Computed values

compound, case, theory, remark, result
second intermediate in the aqueous cleavage of the In-N bond of [In(OH)3-NH2]⁻ (a cluster model of InN in an alkali) by HF2⁻, "3 further explicit waters, etchant at 1 mol/L, a path on which the metal first binds the new group; at this point: with the bond whole and a new group other than water on the metal", ωB97M-V/SMD//B3LYP-D4, continuum solvation is poor at so high a charge, Wiberg index of the scissile In–N bond to the leaving group 0.31; intrinsic atomic orbital partial charge on the central indium atom 1.53 e; IAO charge on the leaving N -0.81 e
the second intermediate in the aqueous oxidation of the In-N bond of In(OH)2(H2O)-NH2 (a cluster model of InN) by Br2, "3 further explicit waters, etchant at 1 mol/L, multistep oxidation; at this point: with the bond whole and no new group other than water on the metal after the oxidant has split", ωB97M-V/SMD//B3LYP-D4, -, Wiberg index of the scissile In–N bond to the leaving group 0.28; intrinsic atomic orbital partial charge on the central indium atom 1.55 e; IAO charge on the leaving N -0.69 e
intermediate formed during In–N scission of the InN model cluster InCl₂(H₂O)-NH₂ by aqueous HF, "3 further explicit waters, etchant at 1 mol/L, a path on which the metal first binds the new group; at this point: with the bond whole and a new group other than water on the metal", ωB97M-V/SMD//B3LYP-D4, -, Wiberg index of the scissile In–N bond to the leaving group 0.34; intrinsic atomic orbital partial charge on the central indium atom 1.35 e; IAO charge on the leaving N -0.81 e; In–F Wiberg index for the newly created bond 0.38
In(OH)₂(H₂O)-NHIn(OH)₂(H₂O) (InN cluster model) + HF + H₃O⁺ at TS1 of aqueous In-N bond cleavage, "3 further explicit waters, etchant at 1 mol/L, its parts already together, a path on which the metal first binds the new group; at this point: In-F forms", ωB97M-V/SMD//B3LYP-D4, -, Wiberg index of the scissile In–N bond to the leaving group 0.45; intrinsic atomic orbital partial charge on the central indium atom 1.58 e; IAO charge on the leaving N -1.00 e; Wiberg bond order of the In–F bond being formed 0.09
fourth transition state in the aqueous oxidation of the In-N bond of In(OH)2(H2O)-NH2 (a cluster model of InN) by Br2, "3 further explicit waters, etchant at 1 mol/L, multistep oxidation; at this point: In-N breaks", ωB97M-V/SMD//B3LYP-D4, -, Wiberg index of the scissile In–N bond to the leaving group 0.06; intrinsic atomic orbital partial charge on the central indium atom 1.42 e; IAO charge on the leaving N -0.69 e
transition state in the aqueous cleavage of the In-N bond of [In(OH)3-NH2]⁻ (a cluster model of InN in an alkali) by OH⁻, "3 further explicit waters, etchant at 1 mol/L, hydrolysis; at this point: In-N breaks", ωB97M-V/SMD//B3LYP-D4, continuum solvation is poor at so high a charge, Wiberg index of the scissile In–N bond to the leaving group 0.07; intrinsic atomic orbital partial charge on the central indium atom 1.48 e; IAO charge on the leaving N -0.85 e
InN model cluster In(OH)₂(H₂O)-NHIn(OH)₂(H₂O) at the second transition state of its indium–nitrogen bond scission by HCl in aqueous medium, "3 further explicit waters, etchant at 1 mol/L, its parts already together, a path on which the metal first binds the new group; at this point: In-N breaks", ωB97M-V/SMD//B3LYP-D4, -, Wiberg index of the scissile In–N bond to the leaving group 0.08; intrinsic atomic orbital partial charge on the central indium atom 1.45 e; IAO charge on the leaving N -1.02 e
the first transition state in the aqueous cleavage of the In-N bond of [In(OH)3-NH2]⁻ (a cluster model of InN in an alkali) by HCl, "3 further explicit waters, etchant at 1 mol/L, its parts already together, a path on which the metal first binds the new group; at this point: In-Cl forms", ωB97M-V/SMD//B3LYP-D4, -, Wiberg index of the scissile In–N bond to the leaving group 0.39; intrinsic atomic orbital partial charge on the central indium atom 1.54 e; IAO charge on the leaving N -0.81 e; Wiberg bond order of the In–Cl bond being formed 0.19
second transition state in the aqueous cleavage of the In-N bond of [In(OH)3-NH2]⁻ (a cluster model of InN in an alkali) by HF, "3 further explicit waters, etchant at 1 mol/L, a path on which the metal first binds the new group; at this point: In-N breaks", ωB97M-V/SMD//B3LYP-D4, -, Wiberg index of the scissile In–N bond to the leaving group 0.07; intrinsic atomic orbital partial charge on the central indium atom 1.60 e; IAO charge on the leaving N -0.84 e
aqueous In–N cleavage intermediate of In(OH)₂(H₂O)-NHIn(OH)₂(H₂O) (cluster model for InN) with F⁻ as the attacking species, "3 further explicit waters, etchant at 1 mol/L, a path on which the metal first binds the new group; at this point: with the bond whole and a new group other than water on the metal", ωB97M-V/SMD//B3LYP-D4, -, Wiberg index of the scissile In–N bond to the leaving group 0.47; intrinsic atomic orbital partial charge on the central indium atom 1.57 e; IAO charge on the leaving N -1.01 e; In–F Wiberg index for the newly created bond 0.35
aqueous-phase In(OH)₂(H₂O)-NHIn(OH)₂(H₂O), "before any attack on the bond shown by the dash, its lowest tautomer has a proton moved", ωB97M-V/SMD//B3LYP-D4, -, Wiberg index of the scissile In–N bond to the leaving group 0.46; intrinsic atomic orbital partial charge on the central indium atom 1.61 e; IAO charge on the leaving N -1.01 e; E(HOMO) -10.499 eV; LUMO level (possibly a diffuse orbital) -0.056 eV
first transition state for In–N bond cleavage in InCl₂(H₂O)-NH₂ (InN cluster model) by HCl in water, "3 further explicit waters, etchant at 1 mol/L, its parts already together, a path on which the metal first binds the new group; at this point: In-Cl forms", ωB97M-V/SMD//B3LYP-D4, -, Wiberg index of the scissile In–N bond to the leaving group 0.41; intrinsic atomic orbital partial charge on the central indium atom 1.29 e; IAO charge on the leaving N -0.81 e; Wiberg bond order of the In–Cl bond being formed 0.15